## Ga4B3P7 (space group Cm)
r²SCAN results
lattice constant a: 15.75 Å
lattice constant b: 3.548 Å
lattice constant c: 8.780 Å

## Fe2Co3Ni2 (space group C2/m), (100) surface, 3.8 Å film
HSE results
remark: doubtful
work function: 3.86 eV

## Cu2HgIn2S5 (space group Cm)
GGA-PBEsol results
lowest optical phonon at the zone centre (negative if imaginary): 30.08 cm⁻¹

## monoclinic Fe1 Rb1 Se2 (space group C2/c, monoclinic), arsenic replacing selenium, site fraction 1/16
GGA-PBEsol results
remark: doubtful: the moment doesn't fit the electron count, so bands are partly filled on this k-mesh
calculated gap between filled and empty levels: 0.000 eV

## tetragonal ZrS (zirconium monosulfide) (space group P4/nmm, tetragonal), tungsten replacing zirconium, site fraction 1/16
r²SCAN results
lattice constant a: 3.578 Å
lattice constant c: 5.733 Å
mean distance from the doped site to its 6 nearest neighbours: 2.670 Å
change in volume per atom: 1.950 %

## monoclinic Al6 As3 P1 Sb2 (space group Pm, monoclinic)
r²SCAN results
lattice constant a: 7.115 Å
lattice constant b: 4.109 Å
lattice constant c: 10.06 Å
β of the conventional cell: 90.03 °

## orthorhombic Au1 Co1 Cu1 N1 Ni1 (space group Pmmm, orthorhombic)
RPA@PBEsol results
remark: doubtful: it includes the strain energy of another functional's geometry
energy of mixing from Ni2AuCuN and Co2AuCuN in the P4/mmm structure: -4.581 meV/atom

## monoclinic Pd1 Sr2 Zn5 (space group P21/m, monoclinic), gallium replacing zinc (3-fold site), site fraction 1/20
HSE results
substitution energy: -0.34 eV

## Au3InGaSb (space group P21/m)
MACE-MPA-0 (machine-learned potential) results
formation energy: -0.15 eV/atom

## tetragonal Cr1 Mn2 Ni1 (space group P4/mmm, tetragonal), tungsten replacing chromium, site fraction 1/8
optB88-vdW results
remark: doubtful
density of states within about 0.4 eV of the Fermi level: 0.997 states/eV per atom
net spin moment of the cell: 33.54 μB
largest spin moment on one atom: 2.548 μB

## monoclinic Au1 Ga2 Mg2 (space group C2/m, monoclinic), silver replacing magnesium (9-fold site), site fraction 1/12
rev-vdW-DF2 results
remark: doubtful: it includes the strain energy of another functional's geometry
substitution energy: 0.83 eV

## Ba6Mg2In (space group Fmmm), (001) surface, 9.1 Å film
HSE results
remark: doubtful: it includes the strain energy of another functional's geometry
surface energy: 0.36 J/m2

## trigonal Ru7 Ta4 Ti1 (space group P3m1, trigonal)
PET-OMat-S (machine-learned potential) results
volume: 15.9 Å³/atom

## monoclinic Al2 Ga3 N4 P1 (space group Cm, monoclinic), germanium replacing gallium (next to 4 N), site fraction 1/9
PET-OMat-S (machine-learned potential) results
substitution energy: 1.94 eV

## (110) tetragonal C4 Nb1 Ta1 Ti2 surface (space group P4mm, tetragonal), 6.6 Å thick film
r2SCAN+SOC results
remark: doubtful: it includes the strain energy of another functional's geometry
surface energy: 1.66 J/m2

## Ni2SiO4 (space group Fd-3m), Pt substituting for Ni, 1 in 8
GGA-PBEsol results
net spin moment of the cell: 13.98 μB
largest spin moment on one atom: 1.581 μB

## rhombohedral Pt1 Te1 (space group R-3m, rhombohedral), chlorine replacing tellurium, site fraction 1/14
r2SCAN+D3(BJ) results
lattice constant a: 3.945 Å
lattice constant c: 20.14 Å
mean distance from the doped site to its 3 nearest neighbours: 2.573 Å
change in volume per atom: -0.794 %

## RbTlI2 (space group R3m), Pb substituting for Tl, 1 in 7
HSE results
calculated widest gap near the Fermi level: 2.617 eV
net spin moment of the cell: 1 μB

## Zr8Au (space group I4/mmm)
r²SCAN results
density of states within about 0.2 eV of the Fermi level: 1.245 states/eV per atom

## tetragonal As4 Ca4 Cs1 K1 Rb2 (space group I4mm, tetragonal)
r²SCAN results
formation energy: -1.04 eV/atom

## double perovskite strontium aluminum niobate, germanium replacing aluminum, site fraction 1/4
r²SCAN results
lattice constant a: 7.800 Å
mean distance from the doped site to its 6 nearest neighbours: 1.885 Å
change in volume per atom: 0.476 %

## InCl3, sheet
GGA-PBEsol results
mean in-plane Young's modulus of the sheet: 17.51 N/m

## (010) monoclinic Ba1 Ca1 Zn1 surface (space group C2/m, monoclinic), 6.7 Å thick film
r²SCAN results
density of states within about 0.2 eV of the Fermi level: 1.110 states/eV per atom

## tetragonal Ga2 Hf2 W1 (space group P4/mbm, tetragonal), neutral tungsten antisite on the hafnium site, 30-atom supercell, elemental reference states
LDA results
remark: doubtful: it includes the strain energy of another functional's geometry
formation energy: 1.50 eV

## RuAl6Si2 (space group P-62m), (10-10) surface, 5.8 Å film
WC results
density of states within about 0.2 eV of the Fermi level: 0.301 states/eV per atom

## (10-10) trigonal C2 Ta1 Ti1 surface (space group P-3m1, trigonal), 8.9 Å thick film
GGA-PBEsol results
work function: 4.16 eV

## V4AuC2S (space group P-6m2), (11-20) surface, 7.5 Å film
HISS results
calculated band gap: 0.00 eV

## cubic N4 Y1 Zr3 (space group Pm-3m, cubic), neutral yttrium vacancy defect, 32-atom supercell, elemental reference states
HSE results
remark: doubtful: it includes the strain energy of another functional's geometry
formation energy: 3.80 eV

## (100) tetragonal Ca1 La2 O2 surface (space group I4/mmm, tetragonal), 8.2 Å thick film
GGA-PBEsol results
calculated band gap: 0.00 eV

## tetragonal Al5 W2 (space group P4/mbm, tetragonal), neutral aluminum antisite on the tungsten site, 42 atoms/cell
rSCAN results
density of states within about 0.4 eV of the Fermi level: 0.347 states/eV per atom

## tetragonal Pt1 Ta1 Zn2 (space group P4mm, tetragonal)
PET-OMat-S (machine-learned potential) results
bulk modulus: 140 GPa

## NaAlSe2 (space group I-42d)
GW (G0W0@HSE06) results
calculated band gap: 4.58 eV